{"formula": "Ba2Pd2SiGe5", "sg": "Amm2", "case": "+1.2% shear strain between [010] and [100]", "xc": "SevenNet-0 (machine-learned potential)", "lowest optical phonon at the zone centre (negative if imaginary) [cm⁻¹]": 42.48}
{"formula": "MgZn4Se2Te3", "sg": "R3m", "case": "-1% strain applied along the [1-100] axis", "xc": "PBEsol", "lowest optical phonon at the zone centre (negative if imaginary) [cm⁻¹]": 25.63}